Simulation summary

cubic CaLi2 in Fd-3m, no. 227, (111) slab, terminated by a half layer of Li over Ca
functional: r²SCAN
perpendicular relaxation of the outermost lithium atoms away from the slab's central plane: -0.10 angstrom